| Crystal | Space group | Case | Theory | Nearest-neighbour distance dNN of Gd (neighbour: N), charge +1 [angstrom] | Distance of the Gd atom from the lattice site, charge +1 [angstrom] | Nearest-neighbour distance dNN of Gd (neighbour: N), charge 0 [angstrom] | Distance of the Gd atom from the lattice site, charge 0 [angstrom] |
|---|---|---|---|---|---|---|---|
| ordered Sc0.125Al0.875N | Cm | gadolinium incorporated on the scandium sublattice, alloy with an ordered atomic arrangement | HSE06 hybrid DFT | 2.15 | 0.15 | 2.16 | 0.02 |